compound & case & theory & remark & result \\
\hline
AlN(10-10), with one NH2 on each top Al and one H on each top N & W atom (bonded to 6 F, and to N of the surface) of intact adsorbed WF6, coverage 1.08 per nm² & r2SCAN ΔSCF on r2SCAN+rVV10 geometries & not checked against measurements; at best metastable, as a reacted form is lower; a bond of the surface opens; less sure, as electrons probably drifted into a level that the hole pulls down; less sure for a transition metal in a compound & W 4f7/2 CLS relative to W coordinated to 6 F in an isolated WF$_6$ molecule -5.36 eV; screening contribution to the W 4f7/2 binding energy shift with respect to W bound to 6 F atoms in gaseous WF$_6$ -1.96 eV \\
surface-hydroxylated m-HfO$_2$($\bar{1}$11) (2.3 OH_t and 2.3 OH_br per nm²) & W atom (in Cl5W; bonded to 5 Cl, and to O of the surface) of reacted WCl6 (split into Cl5W (on Hf and O) and Cl (on Hf)), at a coverage of 0.76/nm² & r2SCAN ΔSCF on r2SCAN+rVV10 geometries & not checked against measurements; other products may be lower; less sure, as electrons probably drifted into a level that the hole pulls down; less sure for a transition metal in a compound & W 4f7/2 CLS relative to W coordinated to 6 Cl in an isolated WCl$_6$ molecule -2.13 eV; screening contribution to the W 4f7/2 binding energy shift with respect to W bound to 6 Cl atoms in gaseous WCl$_6$ -1.31 eV \\